Relaxed structures from a DFT study of an O vacancy near the interface of amorphous Hf0.5Zr0.5O2 on amorphous SiO2

They can include metastable forms and reference structures, such as a clean host or a free molecule. Learned potentials proposed many of the starting structures, and made any amorphous part.

A reaction's end (H2Hf20O149Si35Zr20), relaxed in r2SCAN:
226
Lattice="11 0 0 0 11 0 0 0 24.4819" pbc="T T T"
O 7.065 3.738 0.069
Hf 8.014 7.373 0.129
Si 8.01 2.412 0.193
Zr 3.285 10.763 0.265
O 0.765 8.698 0.466
O 1.203 3.31 0.557
O 7.039 1.294 0.928
Hf 4.306 7.585 0.94
O 9.314 2.83 1.1
Zr 10.613 4.673 1.168
O 6.22 7.993 1.209
O 1.57 0.277 1.297
O 9.057 8.766 1.349
Hf 10.786 10.309 1.262
O 8.679 5.923 1.538
Zr 7.281 10.129 1.47
O 3.981 0.878 1.903
O 3.383 9.256 1.94
O 9.081 0.184 1.987
Zr 2.241 2.147 2.089
O 0.628 5.946 2.316
O 4.216 3.354 2.51
O 3.42 6.701 2.521
Hf 5.683 1.95 2.741
O 0.219 9.121 2.949
O 5.862 10.809 2.946
O 0.237 1.643 3.005
O 7.393 3.021 3.002
Hf 9.274 1.934 3.119
O 9.809 4.174 3.242
Hf 7.863 5.005 3.235
Hf 1.672 7.674 3.295
O 7.543 9.103 3.261
O 1.71 3.622 3.442
Zr 9.348 8.246 3.369
Zr 3.724 10.478 3.56
Zr 3.92 5.017 3.706
O 5.932 5.472 3.674
O 2.562 1.05 3.967
O 8.2 0.613 4.363
Zr 0.363 5.051 4.385
O 8.354 6.651 4.364
O 10.943 7.167 4.473
O 2.707 8.806 4.585
O 5.338 1.701 4.671
O 2.181 6.032 4.679
Zr 6.728 10.06 4.865
Hf 1.127 2.04 5.007
O 9.997 2.368 5.207
O 9.223 9.108 5.282
O 4.727 10.146 5.251
O 3.86 3.887 5.405
O 7.626 4.412 5.452
O 6.168 8.135 5.493
O 0.291 0.2 5.611
O 4.45 6.29 5.669
Zr 6.501 6.184 5.768
O 1.242 3.906 5.878
Zr 9.216 0.378 6.097
O 10.159 5.349 6.082
Hf 4.139 8.359 6.216
Zr 9.799 7.366 6.268
Hf 4.445 2.189 6.398
Zr 9.06 3.644 6.614
O 2.417 1.62 6.65
Hf 2.734 5.171 6.675
O 7.318 10.638 6.728
O 8.054 6.771 7.147
Zr 0.92 10.108 7.128
O 8.38 1.838 7.209
O 0.45 8.066 7.229
O 2.845 9.701 7.372
O 3.124 7.022 7.545
O 4.878 0.54 7.577
O 5.905 2.878 7.652
O 9.883 10.298 7.753
O 3.407 3.684 8.009
O 5.107 8.701 7.963
O 0.018 3.003 8.102
O 1.196 5.524 8.103
O 5.804 5.735 8.151
Zr 6.77 0.954 8.28
O 8.804 4.236 8.536
Zr 1.836 2.204 8.581
O 0.985 0.352 8.699
Hf 1.638 7.423 8.908
Hf 7.751 5.991 9.018
Hf 4.027 10.323 9.021
Hf 5.1 3.98 9.324
Zr 10.819 4.591 9.336
Hf 4.892 7.348 9.43
O 3.359 1.251 9.585
O 9.679 6.399 9.591
O 8.425 1.063 9.713
O 3.176 8.492 9.728
O 6.052 10.418 9.654
O 0.382 8.861 9.788
Zr 10.146 10.699 9.765
O 6.919 7.545 9.923
O 3.833 5.739 10.01
O 5.954 2.166 10.131
O 6.883 4.572 10.267
O 1.395 3.514 10.382
O 1.158 6.26 10.588
Hf 7.952 2.83 10.669
O 9.036 9.233 10.752
O 9.825 3.586 10.981
O 10.916 0.871 11.113
O 3.994 3.599 11.101
Zr 10.398 7.608 11.139
Zr 7.05 9.363 11.094
O 5.096 8.281 11.389
O 3.886 10.55 11.359
Hf 4.199 1.629 11.485
Hf 2.61 5.039 11.533
H 10.483 5.623 11.941
Hf 0.291 2.557 11.975
H 9.802 5.902 12.238
O 7.315 10.933 12.233
Si 4.181 9.273 12.305
O 2.377 1.828 12.434
O 7.814 2.451 12.555
O 0.402 7.878 12.786
O 5.398 1.563 13.032
O 1.045 4.306 13.078
O 3.473 5.924 13.071
O 7.303 8.283 13.095
Si 6.966 1.2 13.164
O 2.948 8.667 13.154
Si 8.546 7.2 13.363
O 5.227 9.734 13.493
O 0.316 1.838 13.848
Si 1.853 1.386 13.94
O 7.817 5.947 14.161
O 1.993 10.821 14.151
O 9.661 4.152 14.345
Si 0.086 7.625 14.346
Si 6.177 8.669 14.252
Si 4.318 6.057 14.431
Si 0.254 4.547 14.525
O 5.383 7.296 14.48
O 9.496 7.902 14.54
Si 2.367 9.323 14.53
O 5.043 4.618 14.647
O 7.415 0.903 14.686
O 0.423 6.123 14.794
O 2.787 2.161 14.986
Si 8.416 4.824 15.171
O 1.064 8.613 15.155
O 7.014 9.38 15.44
O 3.489 9.31 15.697
O 7.222 3.868 15.755
O 3.472 6.321 15.81
O 0.704 3.845 15.905
Si 7.635 10.85 15.868
Si 5.61 3.939 16.009
O 4.963 2.481 16.334
O 9.184 10.912 16.365
Si 3.419 2.014 16.464
O 9.11 5.488 16.474
O 3.153 0.527 17.007
O 0.317 1.414 16.964
O 6.795 0.291 17.172
Si 0.909 2.93 17.214
Si 3.391 9.955 17.177
O 5.084 4.855 17.262
Si 4.218 6.24 17.257
O 2.514 2.925 17.46
O 5.338 7.385 17.505
Si 10.007 0.648 17.56
Si 8.92 5.722 18.05
O 4.752 9.835 17.967
O 2.345 9.107 18.073
O 7.601 6.539 18.339
Si 6.182 10.387 18.34
O 9.162 1.798 18.363
O 3.119 6.517 18.416
O 0.179 3.466 18.566
O 10.179 6.557 18.601
Si 6.441 7.546 18.68
O 7.05 9.052 18.653
O 10.364 10.552 18.7
O 8.723 4.33 18.837
Si 2.584 7.891 19.131
Si 9.706 3.108 19.163
O 6.014 0.284 19.648
O 1.204 7.566 19.831
Si 10.659 7.218 19.983
O 5.867 7.156 20.149
Si 9.906 10.199 20.216
O 3.596 8.385 20.313
O 9.879 8.592 20.356
O 8.444 10.77 20.591
Si 7.048 0.533 20.839
O 9.702 2.897 20.785
O 7.238 2.119 20.934
O 10.448 6.158 21.2
Si 4.7 7.58 21.187
O 10.956 10.907 21.235
Si 8.394 2.888 21.75
O 3.946 6.298 21.827
O 7.834 4.357 22.107
O 6.343 0.015 22.188
O 5.382 8.542 22.324
Si 0.452 0.338 22.702
O 1.016 1.876 22.703
O 1.04 7.504 22.668
O 5.214 4.232 22.773
Si 10.652 6.599 22.75
O 2.607 4.122 22.887
Si 3.89 5.152 22.988
O 1.746 10.282 23.034
Si 6.109 9.747 23.127
O 8.581 2.094 23.172
Si 6.702 4.652 23.241
O 9.418 7.472 23.255
Si 1.973 2.823 23.632
O 6.772 6.192 23.628
Si 1.607 8.67 23.599
O 10.769 5.369 23.812
O 10.436 0.027 23.89
O 7.484 9.341 23.889
O 3.184 8.597 23.981
O 3.088 1.821 24.262
O 3.938 5.911 24.41
O 5.25 10.266 24.422

A reaction's end (H2Hf20O149Si35Zr20), relaxed in r2SCAN:
226
Lattice="11 0 0 0 11 0 0 0 24.4819" pbc="T T T"
O 7.072 3.671 0.103
Hf 8.066 7.342 0.147
Si 8.042 2.351 0.198
Zr 3.291 10.717 0.255
O 1.234 3.273 0.55
O 0.787 8.624 0.45
O 7.072 1.214 0.908
Hf 4.353 7.577 0.941
O 9.361 2.777 1.079
Zr 10.65 4.659 1.154
O 1.57 0.225 1.309
O 8.741 5.744 1.339
O 6.28 7.976 1.276
Hf 10.805 10.214 1.253
O 9.08 8.682 1.441
Zr 7.337 10.071 1.516
O 3.99 0.828 1.875
O 3.407 9.22 1.922
O 9.15 0.157 2.007
Zr 2.268 2.12 2.073
O 0.619 5.952 2.35
O 4.231 3.285 2.423
O 3.426 6.683 2.494
Hf 5.712 1.9 2.663
O 7.437 2.929 2.925
O 5.879 10.791 2.917
O 0.313 1.69 3.033
Hf 7.855 4.919 3.022
O 0.281 9.095 2.986
Hf 9.346 1.921 3.12
O 9.829 4.162 3.215
Hf 1.705 7.632 3.325
O 1.814 3.665 3.411
O 5.913 5.42 3.445
O 7.654 9.222 3.377
Zr 3.721 10.451 3.545
Zr 3.889 4.942 3.598
Zr 9.429 8.29 3.563
O 2.628 1.071 3.968
O 8.289 6.625 4.07
O 8.306 0.63 4.411
Zr 0.361 5.055 4.405
O 5.477 1.695 4.636
O 10.984 7.136 4.593
O 2.776 8.786 4.576
O 2.232 6.016 4.668
Zr 6.726 10.213 4.882
Hf 1.191 2.077 5.01
O 10.049 2.432 5.215
O 4.723 10.234 5.244
O 7.585 4.401 5.259
O 3.958 3.913 5.351
Zr 6.592 6.3 5.423
O 6.194 8.266 5.405
O 9.341 9.017 5.492
O 0.368 0.24 5.623
O 4.567 6.329 5.644
O 1.322 3.936 5.864
Zr 9.32 0.383 6.145
O 10.142 5.311 6.111
Hf 4.225 8.406 6.211
Hf 4.546 2.219 6.332
Zr 8.925 3.682 6.512
O 2.521 1.675 6.625
Hf 2.847 5.223 6.631
Zr 9.92 7.303 6.601
O 7.407 10.653 6.76
O 7.898 6.66 7.002
Zr 1.068 10.127 7.118
O 8.489 1.844 7.246
O 0.716 8.123 7.236
O 3.007 9.841 7.246
O 4.988 0.618 7.546
O 6.054 2.911 7.591
O 3.243 7.058 7.566
O 10.021 10.34 7.801
O 3.525 3.736 7.966
O 5.181 8.758 7.974
O 0.086 2.972 8.115
O 1.322 5.502 8.054
Zr 6.872 0.965 8.279
Zr 1.918 2.273 8.54
O 8.839 4.311 8.459
O 5.693 5.756 8.471
O 1.187 0.336 8.738
O 9.855 6.782 8.696
Hf 7.787 6.049 9.003
Hf 1.742 7.351 8.991
Hf 4.048 10.441 8.966
Zr 10.802 4.639 9.186
Hf 5.233 3.899 9.252
Hf 4.864 7.426 9.416
O 3.494 1.408 9.56
O 3.154 8.711 9.634
O 6.082 10.475 9.646
O 8.501 1.029 9.745
O 0.416 8.812 9.836
Zr 10.259 10.697 9.791
O 6.939 7.609 9.93
O 6.038 2.155 10.133
O 3.335 6.2 10.109
O 6.99 4.515 10.233
O 1.446 3.55 10.347
O 0.788 6.135 10.537
H 8.972 5.997 10.632
Hf 8.028 2.814 10.691
O 9.025 9.247 10.736
O 9.87 3.618 10.894
Zr 10.232 7.555 10.856
O 4.059 3.794 10.999
O 0.006 0.887 11.119
Zr 7.019 9.423 11.054
O 5.07 8.387 11.359
O 3.906 10.7 11.355
Hf 4.223 1.774 11.473
Hf 2.514 5.08 11.515
Hf 0.315 2.629 11.905
Si 4.13 9.378 12.25
O 7.3 10.898 12.316
O 2.424 2.014 12.435
H 8.843 6.566 12.422
O 7.905 2.416 12.578
O 0.096 7.737 12.617
O 5.441 1.659 13.003
O 0.913 4.385 13.041
O 2.855 8.732 13.016
O 3.388 5.871 13.129
Si 6.984 1.218 13.184
O 7.202 8.217 13.151
O 5.127 9.779 13.505
Si 8.306 7.133 13.674
O 0.314 1.902 13.791
Si 1.856 1.49 13.903
O 2.05 10.921 14.042
Si 10.991 7.621 14.213
O 9.549 4.219 14.344
Si 6.045 8.702 14.267
Si 2.293 9.393 14.402
Si 0.16 4.593 14.499
Si 4.236 6.032 14.48
O 7.623 5.95 14.517
O 5.239 7.335 14.5
O 9.416 7.893 14.558
O 7.356 0.939 14.73
O 5.029 4.625 14.722
O 0.358 6.172 14.786
O 0.928 8.719 14.904
O 2.749 2.234 14.999
Si 8.354 4.737 15.33
O 6.92 9.409 15.437
O 3.34 9.293 15.632
O 7.163 3.773 15.886
O 0.633 3.873 15.867
O 3.393 6.268 15.864
Si 7.584 10.862 15.888
Si 5.543 3.905 16.088
O 4.88 2.453 16.404
O 9.144 10.899 16.357
Si 3.323 2.014 16.49
O 9.161 5.309 16.598
O 0.226 1.453 16.937
O 3.008 0.512 16.968
Si 3.314 9.944 17.115
O 6.809 0.303 17.228
Si 0.813 2.969 17.189
O 5.019 4.825 17.337
Si 4.133 6.196 17.311
O 2.414 2.933 17.472
O 5.226 7.37 17.55
Si 9.938 0.67 17.554
O 4.728 9.883 17.811
Si 8.883 5.703 18.13
O 2.346 9.069 18.065
O 7.548 6.548 18.206
O 9.083 1.83 18.34
Si 6.123 10.382 18.343
O 0.075 3.511 18.535
O 3.031 6.462 18.467
O 10.123 6.583 18.638
Si 6.387 7.513 18.671
O 6.958 9.03 18.667
O 10.32 10.59 18.703
O 8.644 4.364 18.994
Si 9.634 3.111 19.184
Si 2.565 7.876 19.152
O 5.926 0.242 19.676
O 1.166 7.634 19.851
Si 10.63 7.247 20.009
O 5.881 7.076 20.15
Si 9.865 10.215 20.218
O 3.627 8.346 20.302
O 9.827 8.61 20.365
O 8.395 10.782 20.562
Si 6.989 0.514 20.845
O 9.672 2.827 20.792
O 7.182 2.103 20.949
O 10.443 6.158 21.2
Si 4.721 7.532 21.191
O 10.922 10.9 21.241
Si 8.367 2.841 21.763
O 3.956 6.259 21.833
O 7.846 4.318 22.151
O 6.334 10.977 22.21
O 5.428 8.49 22.315
O 1.076 7.473 22.635
Si 0.446 0.302 22.708
O 1.014 1.84 22.706
O 5.234 4.205 22.805
Si 10.696 6.564 22.753
O 2.632 4.081 22.885
Si 3.905 5.121 23.005
O 1.743 10.241 23.023
Si 6.136 9.697 23.144
O 8.573 2.03 23.166
Si 6.718 4.618 23.289
O 9.47 7.438 23.281
Si 1.988 2.783 23.622
Si 1.632 8.626 23.584
O 6.783 6.159 23.68
O 10.865 5.327 23.785
O 7.517 9.305 23.903
O 10.44 10.972 23.898
O 3.207 8.562 23.963
O 3.098 1.766 24.239
O 3.952 5.894 24.419
O 5.251 10.177 24.431

A reaction's end (H2Hf20O149Si35Zr20), relaxed in r2SCAN:
226
Lattice="11 0 0 0 11 0 0 0 24.4819" pbc="T T T"
O 7.061 3.737 0.067
Hf 8.017 7.375 0.125
Si 8.006 2.412 0.192
Zr 3.286 10.768 0.262
O 0.764 8.701 0.467
O 1.201 3.307 0.555
O 7.036 1.296 0.933
Hf 4.308 7.59 0.936
O 9.312 2.83 1.097
Zr 10.613 4.675 1.165
O 6.223 7.997 1.208
O 1.571 0.281 1.296
Hf 10.787 10.315 1.261
O 9.056 8.767 1.351
O 8.681 5.918 1.527
Zr 7.278 10.13 1.469
O 3.98 0.884 1.901
O 3.383 9.26 1.938
O 9.08 0.186 1.987
Zr 2.24 2.15 2.089
O 0.63 5.949 2.312
O 4.216 3.36 2.51
O 3.423 6.706 2.516
Hf 5.683 1.956 2.739
O 0.223 9.131 2.949
O 5.859 10.815 2.945
O 0.237 1.639 3.006
O 7.393 3.027 3
Hf 9.275 1.937 3.117
O 9.811 4.176 3.239
Hf 7.868 5.009 3.227
Hf 1.674 7.681 3.288
O 7.543 9.116 3.266
O 1.705 3.622 3.441
Zr 9.35 8.262 3.373
Zr 3.723 10.482 3.557
Zr 3.926 5.026 3.701
O 5.937 5.481 3.667
O 2.564 1.056 3.97
O 8.203 0.621 4.365
Zr 0.367 5.056 4.377
O 8.354 6.661 4.355
O 10.946 7.176 4.468
O 2.714 8.807 4.579
O 5.345 1.708 4.673
O 2.185 6.036 4.673
Zr 6.725 10.079 4.866
Hf 1.129 2.043 5.011
O 10.001 2.372 5.207
O 9.23 9.118 5.288
O 4.724 10.161 5.252
O 3.862 3.894 5.401
O 7.629 4.423 5.449
O 6.17 8.152 5.492
O 0.296 0.206 5.628
Zr 6.507 6.2 5.749
O 4.457 6.3 5.663
O 1.243 3.913 5.876
Zr 9.217 0.39 6.101
O 10.164 5.359 6.072
Hf 4.141 8.373 6.213
Zr 9.805 7.372 6.265
Hf 4.444 2.196 6.395
Zr 9.067 3.657 6.609
O 2.418 1.634 6.656
Hf 2.735 5.179 6.667
O 7.318 10.653 6.729
O 8.056 6.777 7.142
O 8.379 1.854 7.21
O 0.451 8.071 7.238
Zr 0.918 10.118 7.153
O 2.846 9.719 7.369
O 3.123 7.034 7.532
O 4.879 0.55 7.58
O 5.898 2.888 7.656
O 9.876 10.318 7.766
O 3.406 3.699 8.008
O 5.105 8.714 7.963
O 0.022 3.011 8.116
O 1.201 5.53 8.098
O 5.789 5.75 8.167
Zr 6.768 0.967 8.283
O 8.828 4.269 8.522
Zr 1.836 2.225 8.588
O 0.984 0.372 8.717
Hf 1.649 7.417 8.902
Hf 7.747 6.004 9.015
Hf 4.032 10.338 9.026
Hf 5.091 3.987 9.322
Zr 10.819 4.613 9.349
Hf 4.887 7.358 9.422
O 3.365 1.271 9.589
O 9.673 6.421 9.613
O 8.429 1.088 9.711
O 3.17 8.509 9.718
O 6.061 10.429 9.655
O 0.399 8.885 9.775
Zr 10.142 10.742 9.771
O 6.92 7.561 9.912
O 3.778 5.777 10.013
O 5.951 2.179 10.14
O 6.897 4.558 10.223
O 1.39 3.531 10.396
O 1.082 6.25 10.586
Hf 7.962 2.844 10.676
O 9.054 9.253 10.762
O 9.814 3.663 11.008
O 10.886 0.923 11.12
O 3.994 3.633 11.111
Zr 10.407 7.65 11.102
Zr 7.051 9.364 11.102
O 5.09 8.297 11.367
O 3.898 10.571 11.361
Hf 4.195 1.655 11.49
Hf 2.585 5.061 11.551
Hf 0.273 2.607 11.997
H 5.841 6.139 12.163
O 7.337 10.939 12.227
H 6.103 5.463 12.308
Si 4.191 9.289 12.299
O 2.369 1.863 12.434
O 7.809 2.463 12.559
O 0.433 7.726 12.753
O 5.403 1.557 13.03
O 1.022 4.338 13.091
O 3.425 5.929 13.111
O 7.318 8.227 13.056
O 2.946 8.685 13.127
Si 6.972 1.2 13.163
Si 8.573 7.104 13.287
O 5.263 9.712 13.474
Si 1.852 1.401 13.936
O 0.314 1.853 13.854
O 1.997 10.835 14.122
O 7.813 5.914 14.163
Si 6.215 8.634 14.225
Si 0.081 7.579 14.323
O 9.665 4.137 14.372
Si 4.308 6.054 14.451
O 5.378 7.292 14.487
O 9.493 7.86 14.474
Si 2.35 9.331 14.501
Si 0.25 4.549 14.554
O 7.426 0.896 14.681
O 5.029 4.611 14.663
O 0.433 6.114 14.872
O 2.791 2.161 14.988
O 1.031 8.629 15.088
Si 8.411 4.811 15.182
O 7.05 9.359 15.408
O 3.462 9.301 15.674
O 7.217 3.852 15.766
O 3.478 6.32 15.838
O 0.71 3.824 15.921
Si 7.656 10.829 15.85
Si 5.607 3.925 16.019
O 4.968 2.462 16.337
O 9.205 10.9 16.349
Si 3.423 2.001 16.466
O 9.092 5.487 16.486
O 3.152 0.512 16.998
O 0.332 1.394 16.972
O 6.819 0.262 17.157
Si 0.919 2.911 17.227
Si 3.392 9.939 17.157
O 5.081 4.832 17.279
Si 4.226 6.223 17.28
O 2.525 2.908 17.471
O 5.357 7.356 17.524
Si 10.015 0.631 17.555
O 4.767 9.815 17.921
Si 8.93 5.709 18.064
O 2.357 9.092 18.066
Si 6.188 10.368 18.323
O 9.169 1.781 18.357
O 3.131 6.506 18.441
O 7.62 6.526 18.393
O 0.192 3.439 18.584
O 10.198 6.54 18.602
Si 6.452 7.53 18.704
O 7.052 9.038 18.664
O 10.361 10.533 18.697
O 8.738 4.311 18.841
Si 2.592 7.888 19.137
Si 9.713 3.085 19.167
O 6.009 0.274 19.626
O 1.208 7.576 19.838
Si 10.666 7.213 19.983
O 5.871 7.15 20.172
Si 9.9 10.187 20.213
O 3.604 8.393 20.316
O 9.874 8.581 20.357
O 8.438 10.761 20.585
Si 7.037 0.521 20.823
O 9.696 2.872 20.789
O 7.227 2.108 20.927
O 10.457 6.154 21.201
Si 4.696 7.579 21.197
O 10.948 10.9 21.234
Si 8.384 2.873 21.747
O 3.932 6.299 21.83
O 7.829 4.345 22.102
O 6.329 0.002 22.17
O 5.376 8.532 22.343
Si 0.447 0.338 22.698
O 1.014 1.875 22.699
Si 10.656 6.599 22.749
O 1.043 7.505 22.67
O 5.212 4.236 22.771
O 2.604 4.123 22.888
Si 3.886 5.153 22.989
O 1.743 10.284 23.032
Si 6.108 9.745 23.127
O 8.567 2.083 23.171
Si 6.702 4.65 23.237
O 9.422 7.472 23.254
Si 1.97 2.822 23.629
O 6.779 6.19 23.624
Si 1.605 8.673 23.6
O 10.773 5.369 23.811
O 10.434 0.03 23.889
O 7.485 9.345 23.887
O 3.183 8.603 23.982
O 3.088 1.821 24.256
O 3.939 5.914 24.411
O 5.253 10.27 24.424

A reaction's end (H2Hf20O149Si35Zr20), relaxed in r2SCAN:
226
Lattice="11 0 0 0 11 0 0 0 24.4819" pbc="T T T"
O 7.072 3.672 0.103
Hf 8.066 7.343 0.148
Si 8.042 2.352 0.199
Zr 3.291 10.718 0.255
O 0.787 8.625 0.45
O 1.234 3.274 0.55
O 7.073 1.215 0.909
Hf 4.353 7.578 0.942
O 9.361 2.778 1.079
Zr 10.651 4.659 1.155
O 1.571 0.225 1.309
O 8.742 5.745 1.34
O 6.28 7.976 1.276
Hf 10.805 10.215 1.254
O 9.08 8.683 1.442
Zr 7.337 10.071 1.517
O 3.99 0.829 1.876
O 3.407 9.221 1.922
O 9.151 0.158 2.007
Zr 2.269 2.121 2.073
O 0.619 5.953 2.35
O 4.231 3.285 2.424
O 3.427 6.684 2.494
Hf 5.713 1.901 2.664
O 7.437 2.93 2.925
O 5.879 10.791 2.917
O 0.314 1.69 3.033
Hf 7.855 4.92 3.022
O 0.282 9.096 2.986
Hf 9.346 1.921 3.121
O 9.829 4.162 3.215
Hf 1.706 7.632 3.326
O 1.814 3.666 3.412
O 5.914 5.42 3.446
O 7.654 9.223 3.378
Zr 3.721 10.452 3.546
Zr 3.89 4.943 3.598
Zr 9.429 8.29 3.564
O 2.629 1.072 3.968
O 8.29 6.626 4.071
O 8.306 0.63 4.411
Zr 0.362 5.056 4.406
O 5.478 1.695 4.637
O 10.985 7.137 4.594
O 2.776 8.786 4.577
O 2.233 6.017 4.668
Zr 6.726 10.213 4.882
Hf 1.191 2.077 5.011
O 10.049 2.433 5.215
O 4.723 10.234 5.245
O 7.585 4.402 5.259
O 3.958 3.913 5.351
Zr 6.593 6.301 5.424
O 6.194 8.267 5.405
O 9.341 9.017 5.493
O 0.369 0.24 5.624
O 4.567 6.329 5.644
O 1.322 3.936 5.865
Zr 9.32 0.383 6.146
O 10.142 5.311 6.112
Hf 4.225 8.407 6.212
Hf 4.547 2.219 6.333
Zr 8.926 3.682 6.512
O 2.522 1.675 6.625
Hf 2.848 5.223 6.631
Zr 9.92 7.304 6.602
O 7.407 10.653 6.761
O 7.898 6.662 7.003
Zr 1.069 10.128 7.119
O 8.489 1.844 7.247
O 0.717 8.123 7.237
O 3.008 9.841 7.247
O 4.989 0.618 7.546
O 6.055 2.911 7.591
O 3.244 7.058 7.566
O 10.022 10.34 7.801
O 3.526 3.736 7.966
O 5.182 8.758 7.974
O 0.086 2.973 8.115
O 1.322 5.502 8.054
Zr 6.873 0.965 8.279
Zr 1.919 2.273 8.54
O 8.84 4.311 8.459
O 5.694 5.756 8.471
O 1.187 0.336 8.738
O 9.856 6.783 8.696
Hf 7.787 6.049 9.003
Hf 1.743 7.351 8.991
Hf 4.049 10.441 8.966
Zr 10.802 4.64 9.186
Hf 5.234 3.9 9.252
Hf 4.865 7.426 9.416
O 3.494 1.408 9.56
O 3.155 8.711 9.634
O 6.083 10.475 9.646
O 8.502 1.03 9.745
O 0.417 8.813 9.836
Zr 10.26 10.697 9.791
O 6.939 7.609 9.931
O 6.039 2.156 10.133
O 3.335 6.2 10.109
O 6.991 4.515 10.233
O 1.446 3.55 10.347
O 0.788 6.135 10.537
H 8.973 5.997 10.632
Hf 8.028 2.814 10.692
O 9.025 9.247 10.737
O 9.87 3.617 10.893
Zr 10.232 7.556 10.856
O 4.059 3.795 10.999
O 0.008 0.886 11.119
Zr 7.02 9.423 11.055
O 5.071 8.387 11.359
O 3.906 10.7 11.355
Hf 4.224 1.775 11.473
Hf 2.514 5.08 11.515
Hf 0.316 2.628 11.904
Si 4.13 9.379 12.25
O 7.301 10.899 12.315
O 2.425 2.015 12.435
H 8.843 6.567 12.421
O 7.905 2.417 12.579
O 0.097 7.737 12.617
O 5.441 1.659 13.004
O 0.913 4.385 13.041
O 2.856 8.732 13.016
O 3.388 5.872 13.13
Si 6.984 1.218 13.185
O 7.203 8.218 13.151
O 5.127 9.78 13.505
Si 8.307 7.133 13.674
O 0.314 1.902 13.791
Si 1.856 1.49 13.903
O 2.05 10.921 14.041
Si 10.991 7.621 14.213
O 9.549 4.219 14.344
Si 6.045 8.702 14.267
Si 2.293 9.394 14.402
Si 0.16 4.593 14.499
Si 4.237 6.032 14.48
O 7.623 5.951 14.516
O 5.239 7.335 14.5
O 9.417 7.893 14.557
O 7.356 0.938 14.731
O 5.029 4.625 14.723
O 0.359 6.172 14.786
O 0.928 8.719 14.905
O 2.749 2.233 15
Si 8.354 4.737 15.33
O 6.92 9.408 15.438
O 3.341 9.295 15.632
O 7.163 3.774 15.886
O 0.633 3.873 15.867
O 3.393 6.269 15.865
Si 7.584 10.862 15.889
Si 5.544 3.905 16.088
O 4.88 2.453 16.404
O 9.144 10.898 16.357
Si 3.323 2.014 16.49
O 9.161 5.31 16.598
O 0.226 1.453 16.937
O 3.008 0.512 16.969
Si 3.314 9.944 17.115
O 6.809 0.303 17.229
Si 0.813 2.969 17.189
O 5.019 4.825 17.337
Si 4.134 6.196 17.312
O 2.413 2.933 17.472
Si 9.938 0.67 17.554
O 5.226 7.37 17.551
O 4.728 9.883 17.812
Si 8.884 5.704 18.13
O 2.346 9.069 18.065
O 7.55 6.55 18.208
O 9.083 1.83 18.34
Si 6.123 10.383 18.343
O 0.075 3.511 18.535
O 3.031 6.462 18.467
O 10.125 6.583 18.638
Si 6.387 7.514 18.672
O 6.958 9.031 18.668
O 10.32 10.59 18.704
O 8.644 4.364 18.994
Si 9.633 3.111 19.184
Si 2.566 7.876 19.153
O 5.927 0.243 19.676
O 1.167 7.634 19.852
Si 10.631 7.247 20.009
O 5.882 7.076 20.151
Si 9.865 10.216 20.218
O 3.627 8.347 20.302
O 9.827 8.61 20.365
O 8.395 10.782 20.564
Si 6.989 0.515 20.846
O 9.671 2.827 20.791
O 7.182 2.103 20.95
O 10.443 6.159 21.2
Si 4.722 7.532 21.192
O 10.922 10.899 21.242
Si 8.367 2.842 21.763
O 3.956 6.26 21.833
O 7.846 4.318 22.152
O 6.333 10.977 22.21
O 5.428 8.49 22.316
O 1.077 7.474 22.636
Si 0.446 0.303 22.709
O 1.014 1.84 22.706
O 5.234 4.206 22.806
Si 10.696 6.564 22.753
O 2.632 4.082 22.885
Si 3.905 5.122 23.005
O 1.744 10.242 23.023
Si 6.136 9.697 23.144
O 8.573 2.031 23.166
Si 6.719 4.619 23.29
O 9.47 7.438 23.282
Si 1.988 2.783 23.623
Si 1.632 8.627 23.584
O 6.784 6.159 23.681
O 10.865 5.328 23.786
O 7.517 9.305 23.903
O 10.44 10.972 23.899
O 3.207 8.563 23.964
O 3.098 1.767 24.239
O 3.952 5.895 24.419
O 5.251 10.177 24.432
